crystal & symmetry & functional & atomic volume [Å³/atom] \\
\hline
DyNbS₄ & I4̄m2 & MACE-MPA-0 (machine-learned potential) & 26.0 \\